CsTl₂Sc₃F₁₂ (#166) by DFT-r2SCAN -> mean Cs Bader volume 32.8 Å^3, mean Tl Bader volume 38.1 Å^3, mean Sc Bader volume 8.2 Å^3, mean F Bader volume 16.8 Å^3
SrCa2LaCo (P4/mmm) by DFT-r2SCAN -> mean Sr Bader volume 36.2 Å^3, mean Ca Bader volume 22.1 Å^3, mean La Bader volume 41.0 Å^3, mean Co Bader volume 56.4 Å^3